DFT results

| Formula | Symmetry | Theory | Remark | Result |
|---|---|---|---|---|
| Cd3Al3Sb2AsSe3 | Cm | AM05 | doubtful: it includes the strain energy of another functional's geometry | E_mix (ref. CdAlAsSe and CdAlSbSe, both R3m) -0.286 meV/atom |
| AuCuAsO4 | #82 | r2SCAN | - | lowest optical phonon frequency at Γ (imaginary shown as negative) 77.65 cm-1 |